DFT results

Task: estimate the r²SCAN+SOC result for a copper germanium sulphide(100) slab (space group #44) (7.5 Å film).
Answer: electron affinity χ 4.96 eV

Q: What does HSE12+SOC give for the (100) surface of Ca2CdSb2 (space group Cmc21) (9.2 Å film)?
A: The electron affinity χ is 3.12 eV.

Task: estimate the mBEEF result for a chalcopyrite AlGaAs2(110) slab (14.0 Å film).
Answer: electron affinity χ 4.31 eV

Task: estimate the DFT-PBEsol result for the (11-20) surface of KInSbH (space group R3m) (13.6 Å film).
Answer: electron affinity χ 2.82 eV

Q: What does DFT-r2SCAN give for a Sr3SiO(100) slab (space group #62) (7.1 Å film)?
A: The electron affinity χ is 1.67 eV.

Q: What does DFT-PBEsol give for a ReZnF6(11-20) slab (space group #148) (10.3 Å film)?
A: The electron affinity χ is 5.17 eV.

Q: What does DFT-HSE06 give for a RhRb2F6(11-20) slab (space group #164) (8.8 Å film)?
A: The electron affinity χ is 6.58 eV.

Q: What does DFT (LDA) give for a CaLiSb(001) slab (space group #62) (8.2 Å film)?
A: The electron affinity χ is 2.19 eV.

Q: What does MS-PBEl give for an Ag2CaSiSe4(100) slab (space group #23) (3.5 Å film)?
A: The electron affinity χ is 3.37 eV.

Q: What does DFT-r2SCAN give for the (001) surface of BaSnF6 (space group Fm-3m) (9.1 Å film)?
A: The electron affinity χ is 2.99 eV.

Task: estimate the DFT-r2SCAN result for a BaSbAsO6(11-20) slab (space group #149) (7.7 Å film).
Answer: electron affinity χ 4.17 eV

Task: estimate the DFT-r2SCAN result for a CaBa2S3(010) slab (space group #71) (12.3 Å film).
Answer: electron affinity χ 1.91 eV

Q: What does DFT (LDA) give for a 2D sheet of Pt3Se4Te2 (space group #8) (2 layers) (remark: doubtful)?
A: The electron affinity χ is 4.43 eV.

Task: estimate the SCAN result for a HgCd2SSe2(100) slab (space group #119) (8.5 Å film).
Answer: electron affinity χ 4.55 eV

Q: What does DFT-r2SCAN give for a ZnHgS2(11-20) slab (space group #160) (4.0 Å film)?
A: The electron affinity χ is 3.91 eV.

Q: What does DFT-PBEsol give for a Ga3InN4(100) slab (space group #121) (9.3 Å film)?
A: The electron affinity χ is 4.08 eV.

Task: estimate the DFT-r2SCAN result for a hexagonal diamond elemental silicon(10-11) slab (7.3 Å film, hydrogen-capped).
Answer: electron affinity χ 3.62 eV

Task: estimate the WC result for a SnMgBaAs2(100) slab (space group #36) (9.1 Å film).
Answer: electron affinity χ 2.41 eV

Q: What does HSE12s give for the (100) surface of Ga5PAs4 (space group I-4m2) (7.9 Å film)?
A: The electron affinity χ is 3.85 eV.

Task: estimate the DFT-HSE06 result for an Ag2GeS2Te(010) slab (space group #44) (17.8 Å film).
Answer: electron affinity χ 4.47 eV

Task: estimate the DFT-PBEsol result for a 2D sheet of MoSSe (remark: doubtful).
Answer: electron affinity χ 4.35 eV

Task: estimate the DFT-PBEsol result for the (110) surface of Sc2CrF8 (space group C2/m) (5.1 Å film).
Answer: electron affinity χ 4.29 eV

Q: What does DFT (LDA) give for a 2D sheet of MoW2S6 (space group #8) (2 layers) (remark: doubtful)?
A: The electron affinity χ is 4.37 eV.

Task: estimate the DFT-HSE06 result for a neutral missing Se atom (next to 1 Ga and 2 In) in a sheet of Ga3InSe3S (32-atom cell) (remark: doubtful).
Answer: electron affinity χ 4.08 eV